r2SCAN+SOC predicts that Na3LuF6 (R3, no. 146) has a heat of formation of -3.52 eV atom⁻¹.